When BeHfTe (Cmcm) is calculated with r2SCAN+rVV10, the density is 8.72 g/cm3, the energy relative to the most stable decomposition products is -39 meV/atom, the E$_{coh}$ per atom is 5.02 eV per atom and the Fermi-level density of states is 0.21 per eV per atom.
When Sr$_3$Ca$_2$Pt$_4$Zn$_2$P$_6$ (P$\bar{3}$m1) is calculated with r2SCAN meta-GGA, the bulk modulus is 91 GPa.
When Ba$_3$Ti$_3$O$_6$(BO$_3$)$_2$ (P$\bar{6}$2m) is calculated with r2SCAN+rVV10, the ΔE$_f$ is -3.27 eV per atom.
When Pr$_2$FeAlN$_4$(10$\bar{1}$) (P2$_1$/m) is calculated with r2SCAN meta-GGA (remark: 4f levels left out), the valence band maximum below the vacuum level is 3.19 eV.
When MgAlNOF$_6$(001) (Ima2) is calculated with r2SCAN+rVV10 (remark: may be polar), the surface energy is 0.78 J m⁻².
We ran DFT (PBEsol) on Sc$_3$Ta$_3$Au$_4$ (P4/mmm) and found that its bulk modulus is 145 GPa.
We ran r2SCAN meta-GGA on CuAuAs$_2$Te$_2$ (Cc) and found that its average volume per atom is 25.2 Å^3/atom.
We ran r2SCAN+rVV10 on RbGaO$_2$ (Pbca) and found that its average volume per atom is 16.0 Å^3/atom.